Simulation summary

We ran r²SCAN+rVV10, from the optical spectrum on Ti6C3O4 (C2/m) (wavelength: 633, thickness: 10) and found that its plasma energy of the free electrons is 4.45 eV.
When Os2BeSi (Fm-3m) (wavelength: 400, thickness: 10) is calculated with r²SCAN, from the optical spectrum, the plasma energy of the free electrons is 8.88 eV.